GGA-PBEsol gives platinum substituting for copper (Pt(Cu)) in Al2 Cu1 Ru1 [Cmme, orthorhombic] (substitution level 1/8) an average DOS within approximately ±0.4 eV of the Fermi level of 0.485 states/eV per atom.
GGA-PBEsol gives gold substituting for silver (Au(Ag)) (next to 12 Ag) in Ag3 Al4 [I4/mmm, tetragonal] (substitution level 1/15) an average DOS within approximately ±0.4 eV of the Fermi level of 0.305 states/eV per atom.
GGA-PBEsol predicts that the neutral titanium vacancy (V(Ti)) (site 3 of 3) in C2 Nb1 Ti3 [Imm2, orthorhombic] (24-atom supercell) has an average DOS within approximately ±0.4 eV of the Fermi level of 0.628 states/eV per atom.
GGA-PBE gives a neutral Nd-on-Rh antisite in NdRh2Si2 [I4/mmm] (25-atom cell) an average DOS within approximately ±0.4 eV of the Fermi level of 0.446 states/eV per atom.
GGA-PBEsol predicts that TiTaSi4 [Amm2] has an average DOS within approximately ±0.4 eV of the Fermi level of 0.404 states/eV per atom.
GGA-PBE predicts that silicon substituting for gallium (Si(Ga)) in ordered Ga0.5In0.5Sb [P3m1, trigonal] (with 11.1% silicon) has an average DOS within approximately ±0.4 eV of the Fermi level of 0.119 states/eV per atom.
GGA-PBE predicts that NbV [Pm-3m] has an average DOS within approximately ±0.4 eV of the Fermi level of 1.601 states/eV per atom, a Drude ħω_p (rms average over x, y and z) of 8.167 eV, a (ρλ)_avg over directions of 3.724 10⁻¹⁶ Ω m² and a mixing energy relative to V and Nb in the Im-3m structure of 50.96 meV per atom.
GGA-PBE predicts that As1 Nb1 [P-6m2, hexagonal] has an average DOS within approximately ±0.4 eV of the Fermi level of 0.294 states/eV per atom.
GGA-PBEsol gives lanthanum substituting for barium (La(Ba)) in Ba2 Fe1 Nb1 O6 [P4/mmm, tetragonal] (with 25% lanthanum) (remark: not the ground state) an average DOS within approximately ±0.4 eV of the Fermi level of 0.252 states/eV per atom, a DOS spin polarization near E_F of -47.36 %, a total spin moment m_s of the cell of 7.906 Bohr magnetons and a largest local spin magnetic moment μ_spin of 3.230 Bohr magnetons.
GGA-PBE predicts that Mo substituting for Ta (site 2 of 3) in Ta3NbN4 [Pmm2] (1 in 12) has an average DOS within approximately ±0.4 eV of the Fermi level of 0.086 states/eV per atom.
BLYP predicts that Cd2 P1 Sb1 Sr1 [P3m1, trigonal] has an average DOS within approximately ±0.4 eV of the Fermi level of 0.041 states/eV per atom.
GGA-PBE gives Co3 Fe3 Si2 [R3m, rhombohedral] an average DOS within approximately ±0.4 eV of the Fermi level of 0.507 states/eV per atom, a DOS spin polarization near E_F of -10.66 % and a largest local spin magnetic moment μ_spin of 2.806 Bohr magnetons.
r²SCAN predicts that C3 Hf2 Ti1 [I4/mmm, tetragonal] has an average DOS within approximately ±0.4 eV of the Fermi level of 0.130 states/eV per atom.
PW91 predicts that Ag1 Ni1 [P4/mmm, tetragonal] (remark: doubtful) has an average DOS within approximately ±0.4 eV of the Fermi level of 1.132 states/eV per atom and a DOS spin polarization near E_F of -44.90 %.
DFT-LDA gives As substituting for Se (next to 1 Hf and 2 Ti) in HfTiS2Se2 [Pm] (1 in 8) an average DOS within approximately ±0.4 eV of the Fermi level of 0.244 states/eV per atom.
r²SCAN predicts that C3 Ge3 Pb1 Si4 Sn1 [Cm, monoclinic] has an average DOS within approximately ±0.4 eV of the Fermi level of 0.260 states/eV per atom.